{"compound": "SiOSe", "space_group": "P2_1/c", "method": "Meep, on r2SCAN with the gap of HSE06", "wire-grid extinction ratio at 193 nm [dB]": 12.2, "wire-grid transmittance at 193 nm [%]": 38}
{"compound": "Li3Se4", "space_group": "C2", "system": "gap: own, wavelength: 193, period: 100, width: 30, height: 150", "method": "Meep, on r2SCAN+rVV10", "wire-grid extinction ratio at 193 nm [dB]": 38.3, "wire-grid transmittance at 193 nm [%]": 26}